Simulation summary

formula, symmetry, system, method, result
CsPt3Tl5, P6/mmm, -, DFT-r2SCAN, mass density 10.74 g/cm3; formation energy ΔEcp relative to the most competing phases -29 meV/atom; energy of cohesion 3.36 eV per atom; electronic DOS g(EF) 0.26 per eV per atom
AgCuI2, P4/nmm, -, r2SCAN+D4, magnetic moment per atom 0.00 μB/atom
Ba2Sr(O2)3, Immm, -, DFT-HSE06, calculated direct gap Eg^dir 3.98 eV
YScNi2(110) surface, Fm-3m, no spin, DFT-PBE, work function Φ 3.21 eV
SrBe2Si2O7, Pmn21, -, DFT-PBEsol, calculated direct gap Eg^dir 5.79 eV
"GaAs with 30% GaSb, doped with 10^18.5 cm⁻³ Be, grown at 600 °C with anion share 0.5", -, -, r2SCAN, log₁₀(p/cm⁻³) 18.50; log10 of the solid solubility limit in atoms/cm³ 20.36; supersaturation Δμ -0.724 eV
"HfO2: polar orthorhombic HfO2 with 1 C and 1 Zr added, and 1 Hf and 2 O removed, in charge state +2, structure 3c08e6", -, -, PBEsol, ΔE vs. initial structure 1.14 eV
Lu3Pd4, R-3, -, DFT-r2SCAN, mass density 11.68 g/cm3; formation energy ΔEcp relative to the most competing phases -7 meV/atom; energy of cohesion 5.17 eV per atom; electronic DOS g(EF) 0.36 per eV per atom
ZrTa4Si4(10-1) surface, P21, -, r2SCAN+rVV10, E_surf 2.47 J/m^2
CuAlSiTe4, I-4, -, DFT-HSE06, calculated direct gap Eg^dir 2.09 eV
Ca2Mg2CuP3, P63/mmc, -, r2SCAN+rVV10, mass density 2.96 g/cm3; formation energy ΔEcp relative to the most competing phases 15 meV/atom; energy of cohesion 3.93 eV per atom
"MoS2: monolayer MoS2 with 2 O and 2 H added, and 2 S removed, structure de0bed", -, -, PBEsol, ΔE vs. initial structure -0.89 eV